DFT results

CCSD(T) with measured sublimation enthalpies and rev-vdW-DF2's formation energy of the solid predicts that the reaction 3 Ir(acac)(CO)2(g) + 10 SiH2I2(g) → Ir3Si5(s) + 3 CH3C(O)CHCCH2(g) + 5 SiI4(g) + 3/2 CO2(g) + 9/2 CO(g) + 10 H2(g) + 3/2 H2O(g) (acac: acetylacetonate) has a change in enthalpy on reaction, ΔH, at 298 K of 0.76 eV.
ωB97M-V/SMD//B3LYP-D4 with 12 explicit outer waters gives [Ni(H2O)6]²⁺(aq) + C2H3N3(aq) ⇌ [Ni(C2H3N3)(H2O)5]²⁺(aq) + H2O (ligand, in any protonation state: 1,2,3-triazole) (remark: this method missed its lab check; the method's mean absolute error on like measurements is 1.8 log units) a log10 of the stability constant at 25 °C of 2.4 and a standard Gibbs free energy change for the reaction at 25 °C of -13.6 kJ mol⁻¹.
ωB97X-D3(BJ) gives the transition state of the gas-phase protolysis CoCp2 + N2H4 → Co(NH2NH)Cp + CpH (doublet path) a length of the forming H–C bond of 1.21 Å and a Mayer bond order (MBO) of the H–C bond being formed of 0.68.
HSE06 predicts that O interstitial in amorphous In-Zn-O (In:Zn = 1:3) (at a site where it rests at charge 0 as a peroxide ion, with O bonded to Zn at 2.08 Å, In at 2.27 Å, and O bonded to Zn at 2.02 Å, Zn at 2.02 Å, Zn at 2.05 Å) (remark: a learned potential made the glass; not checked against measurements, and a related check on crystals missed; a single hole may be bound too weakly; one site in one model; includes a lasting rearrangement of the glass) has an effective Hubbard correlation energy U of the defect of -1.07 eV.
ωB97M-V/SMD//B3LYP-D4 with no outer waters predicts that the aqueous conversion of [Y(OH)(H2O)7]²⁺ (dodecahedral, singlet) to [Y(OH)(H2O)6]²⁺ (pentagonal bipyramidal, singlet) (balanced with H2O(l)) (remark: not checked against measurements) has a standard Gibbs free energy change at 25 °C of 4.7 kJ mol⁻¹.
r²SCAN+rVV10 predicts that the reaction Mo(C6H6)2 → Mo(C6H6)* + C6H6 at a full inhibitor layer of acetylacetone (enol) (bound by Hacac + OH* → C5H7O2* + H2O; 3.6 per nm²) on amorphous Al2O3 with 7.2 OH per nm² (1.11 nm² cell) (remark: not checked against measurements; a higher saddle may lie on the way; from a constrained structure, not a true saddle; one patch of a glass that a learned potential made; the slab has a lower form) has a barrier height measured from the adsorbed state of 4.73 eV.
scalar-relativistic r²SCAN gives the Br + Sn system (two neutral atoms in free space) (Br → Sn (at rest), vs. E_lab, classical scattering on the repulsive part of V(r), lowest state found) (remark: not checked against measurements) a Sn at 167 eV of 400 eV Å², a Sn at 502 eV of 754 eV Å², a Sn at 1673 eV of 1410 eV Å² and a Sn at 5019 eV of 2200 eV Å².
LAK + Boltzmann transport predicts that Si-terminated fluorite NiSi2(111) with one adsorbed Si atom per cell (cut with its top layer 0.78 Å above the next (Ni) layer, 151 Å² surface cell) (remark: the same calculation in r2SCAN missed its lab check on pure metals) has a diffusivity of surface scattering, 1 - p (0 if perfectly specular) of 0.674, a resistivity size-effect coefficient per surface, Δρ × t, thick-film limit of 21.11 μΩ cm nm, a non-specular (diffuse) scattering cross section per defect of 24.6 Å² and a Δ(ρt)/nd with nd in nm⁻² (clean surface as reference) of 7.72 μΩ cm nm.
PBEsol + Boltzmann transport with a constant mean free path predicts that Li2AgGe (R-3m, No. 166) (r2SCAN-relaxed structure) (remark: the same calculation in r2SCAN missed its lab check; so anisotropic that a polycrystal's value can lie far from the mean) has an ordinary Hall coefficient for B ∥ a and ωcτ ≪ 1 at 295 K (RH < 0 for electrons) of 3.89 ×10⁻¹⁰ m³/C, an ordinary Hall coefficient R0 in the low-field limit (T = 295 K, H ∥ c, negative for electrons) of 3.63 ×10⁻¹⁰ m³/C and a direction-averaged ordinary low-field Hall coefficient RH at 295 K (negative for electrons) of 3.81 ×10⁻¹⁰ m³/C.
LDA predicts that tellurium-alloyed rutile TiO2 containing 4 Te in place of Ti per 8 formula units (one quasi-random cell, stress-free, space group P1, the ideal rutile cell's axes a ≤ b, single domain at 0 K and fixed strain) (remark: the same calculation in r2SCAN+rVV10 missed its lab check; functionals give different forms of the rutile cell; the cell is polar, so this may be a frozen ferroelectric's response; undoped rutile TiO2 comes out much too soft) has a static relative permittivity εr (lowest principal value) of 24.2, a principal static dielectric constant ε2 (ε1 ≤ ε2 ≤ ε3) of 39.6 and a max. principal static k-value of 65.4.
LDA on r²SCAN+rVV10 geometries gives a free-standing (101) slab of polar orthorhombic (Pca21) Hf0.5Zr0.5O2 with 8 cation layers (polarization along c, alternating Hf and Zr planes, 3 O per 37 Å² cell on each surface replaced by 2 F each) (remark: not checked against measurements; includes the effect of the field from its faces' net charge) a surface excess energy per unit area, averaged over the top and bottom surfaces and referenced to the crystal and free HF and H2O at 0 K of -0.883 J/m^2, a formation energy relative to bulk monoclinic P21/c and gas-phase HF and H2O at 0 K of -210.1 meV per cation and an oxygen-to-fluorine substitution energy of the bare film per O replaced by 2 F (reactant HF, byproduct H2O, negative if favorable) of -2.250 eV.
rev-vdW-DF2 predicts that the reaction ScHCp2* → ScCp2* + H* on Al/Sc-terminated Al3Sc(111) has a breaking Sc-H bond distance at the TS of 2.79 Å, a magnitude of the imaginary frequency at the transition state in the rigid-slab approximation of 405 1/cm, a net Bader charge of the adsorbate at the transition state of -0.63 e and a ZPE(TS) − ZPE(reactant state) of -0.04 eV.
PBEsol on rescaled r²SCAN geometries gives the interstitial B-B pair in Cu (Fm-3m, No. 225) (supercell of 108 sites, pair distance 3.96 Å, 1 shared host neighbour, each B with 6 neighbouring Cu) (remark: not checked against measurements; the lone B has another site of nearly the same energy; the interaction reaches far, so further shells and periodic images may matter; may not be converged with the k-mesh) a binding energy (positive for attraction) of 0.073 eV.
RPBE//r²SCAN+rVV10 predicts that the reaction H* + H* → H2(g) (recombinative desorption) at neighbouring atoms of two dimers in one row (Ge-H and Ge-H) on H-covered Si(001)-2×1 (2.36 nm² cell) (remark: not checked against measurements) has a ΔE_rxn (separated products) of 1.39 eV, a ΔE(ads. products), pre-desorption reaction energy of 1.43 eV and a product desorption energy of -0.04 eV.
r²SCAN+rVV10//rev-vdW-DF2 gives the reaction cyclo[C(CHCH)CCCHCHCH]* → cyclo[C(CHC)CCCHCHCH]* + H* on Mo(321) (remark: the same calculation in rev-vdW-DF2 missed its lab check) a transition-state energy relative to the adsorbed reactant of 0.49 eV.
r²SCAN predicts that an unsupported 3.14-nm-thick nanosheet with (100) faces, made of IrAl (Pm-3m, No. 221) (21-atomic-layer slab, Al termination on both surfaces, 300 K, current ∥ [010], atomic-sphere projection) (remark: magnetic here, unlike the bulk, perhaps spuriously) has a percentage of ballistic conductance due to states more than 75% localized within 5 Å of the surface of 11 %.
GGA-PBEsol predicts that diffusion of the Al self-interstitial along the Σ9 (221)[1-10] symmetric tilt grain boundary in CsCl-type RuAl (remark: not checked against measurements) has a migration barrier along [11-4] of 3.73 eV.
HSE06 gives interstitial carbon next to a substitutional zinc impurity in Si (charge -1, spin 1/2, about C2v symmetry, nucleus: Si with 4 Si at 2.36 to 2.37 Å, 4.99 Å from the atom with the most spin, mean of 4 alike) (remark: a lower, rearranged state exists; the isotropic part lacks core polarization) an isotropic hyperfine constant a(²⁹Si) of -8.15 MHz and a ²⁹Si dipolar hyperfine coupling T (A∥ = a_iso + 2T) of -0.21 MHz.
PBE0-D3(BJ) gives gaseous GeMe3(NEt2) a smallest Ge-C interatomic distance, central atom to ligand of 1.947 Å, a maximum Ge-C distance between the central atom and its ligands of 1.957 Å, a distance from the central Ge to the ligand N atom of 1.843 Å, a q(Ge) of the central atom, IAO of 1.10 e and a net Bader charge on the Ge center of 1.76 e.
HSE06 on r²SCAN+rVV10 geometries predicts that polar orthorhombic (Pca21) Hf0.5Zr0.5O2 with Ga on 3.12% of the cation sites and Ta on 3.12% of the cation sites (stress-free, one quasi-random Hf15Zr15GaTaO64 cell, uniform polarization reversal with the polar and spacer layers swapping roles) (remark: another path to the same state is lower) has a computed bandgap (at the transition state) of 5.80 eV.
HSE06 on r²SCAN geometries gives an O atom (bonded to 4 In at 2.15 to 2.28 Å) in In2O3 (amorphous) (defect-free quenched configuration #4) (remark: such values missed their lab check; a learned potential made the glass) a C_Q (e²qQ/h) of ¹⁷O of 2.07 MHz.
one-shot HSE06 on r²SCAN+rVV10 orbitals and geometries gives a free-standing (001) film of 6 cation layers cut from anatase (I41/amd) TiO2 (2×2 cell, with 3 × (O replaced by NH) on each face per 57 Å² cell) (remark: this method missed its lab check; sensitive to the arrangement of H; the k-mesh can miss a band edge) an IP (bulk VBM, average of both sides) of 7.49 eV.
r²SCAN + Boltzmann transport with a constant mean free path gives Rb2LaNb2O7 (Cmcm, No. 63) (structure relaxed with r2SCAN, axes chosen so that a > b > c) (remark: this method missed its lab check; the mean Hall coefficient's sign depends on the scattering that is assumed; may not be converged; so anisotropic that a polycrystal's value can lie far from the mean; numerically unsure, as it hardly conducts in one direction) an ordinary Hall coefficient for B ∥ a and ωcτ ≪ 1 at 295 K (RH < 0 for electrons) of -11.4 ×10⁻¹⁰ m³/C, an ordinary RH (B ∥ b, B → 0, 295 K) of -8.94 ×10⁻¹⁰ m³/C, an ordinary Hall coefficient R0 in the low-field limit (T = 295 K, H ∥ c, negative for electrons) of -8.84 ×10⁻¹⁰ m³/C and a direction-averaged ordinary low-field Hall coefficient RH at 295 K (negative for electrons) of -9.71 ×10⁻¹⁰ m³/C.
r²SCAN+rVV10 with HSE06 band edges gives interstitial Ta in AlSb (F-43m) (remark: a lower state may be missing; such peaks were too low in GaN) an Eem (radiative h⁺ capture, initial charge 0) of 0.94 eV.